| compound | space group | case | functional | remark | result | lab value |
|---|---|---|---|---|---|---|
| Ti4CN3 | Pm-3m, #221 | neutral vacant Ti site (Vac_Ti) (next to 6 N), supercell of 32 atoms | DFT-PBEsol | - | mean density of states in a window of roughly ±0.4 eV centred on EF 0.322 states/eV per atom | - |
| GeSb2Te4 | R3m, #160 | two-dimensional crystal, 1L | r²SCAN+rVV10 | doubtful | electron affinity χ 4.17 eV | - |
| In2GaSb3 | I-4m2, #119 | (1 0 0) facet, film thickness 6.9 Å | DFT-PBE | - | IP 4.56 eV | - |
| MgZnSe2 | P3m1, #156 | (11-20) facet, film thickness 6.1 Å | PET-OMat-S+D3(BJ) (machine-learned potential) | - | surface energy γ 0.55 J/m^2 | - |
| BaS | - | thin (110)-oriented layer, ≈11 Å thick, Ba → Ca substitution at the outermost Ba sites | DFT-PBEsol | - | IP 4.53 eV | - |
| Pb5Se4Te | C2/m, #12 | neutral Se-on-Pb antisite (Se_Pb) (site 1 of 3), supercell of 30 atoms | DFT-PBEsol | - | avg. 1NN radial relaxation around the defect (+ outward, − inward) -0.059 Å; largest atomic shift in the host crystal 0.329 Å | - |
| Al2AsP | P-4m2, #115 | neutral As-on-P antisite (As_P), 32-atom cell, μi = μi(pure element) | DFT-PBEsol | - | energy of formation 0.27 eV | - |
| RuNbO4 | Cmmm, #65 | - | MACE-MPA-0 (machine-learned potential) | - | mean atomic volume 11.7 Å^3/atom | - |
| Pb4SiGe | P4/mmm, #123 | (1 0 1) facet, film thickness 12.4 Å | DFT-PBE | - | surface energy γ 0.36 J/m^2 | - |
| Ru2CoCu | Pmmm, #47 | - | SevenNet-l3i5 (machine-learned potential) | - | min. optical phonon freq. at Γ (imag. as negative) 30.29 cm-1 | - |
| antifluorite Na2Se | Fm-3m | (110) surface, 19.3 Å film | DFT-PBEsol | - | theoretical Eg^dir 2.026 eV | - |
| TaNbC2 | C2/m, #12 | (1 0 0) facet, film thickness 11.0 Å | DFT-PBEsol | - | workfunction 4.07 eV | - |
| Zr3MoC4 | R-3m, #166 | neutral Mo-on-Zr antisite (Mo_Zr) (site 1 of 2), supercell of 32 atoms | DFT-PBEsol | - | mean density of states in a window of roughly ±0.4 eV centred on EF 0.291 states/eV per atom | - |
| wurtzite ZnS | - | biaxially strained by -0.5% in the (0001) plane | PBEsol+U | - | theoretical widest band gap in the vicinity of the Fermi level 2.229 eV; theoretical energy gap between occupied and unoccupied states 2.229 eV | unstrained ZnS (2H, P63mc): band gap 3.91 eV (2 K, gap at Gamma) |
| 3R-InSe | - | two-dimensional crystal, 1L | MACE-MPA-0+D3(BJ) (machine-learned potential) | - | cleaving energy 0.28 J/m^2 | - |
| wurtzite LiCl | - | (11-20) facet, film thickness 11.8 Å | r²SCAN+D4 | - | electron affinity χ 1.32 eV | - |